Calculated properties

tetragonal MgCu$_{2}$Ga (space group #123), sheared by +3.6% between the [100] and [001] axes by HISS → lowest optical-branch frequency at the BZ center (negative for an imaginary mode) 81.63 cm⁻¹